First-principles data

Q: What does r²SCAN give for the nickel copper boride Ni5CuB2 (Immm)?
A: The formation energy per atom is -0.14 eV atom⁻¹.

Task: estimate the r²SCAN result for the holmium copper antimonide HoCuSb2 (P4/nmm).
Answer: mean atomic volume 22.5 A^3/atom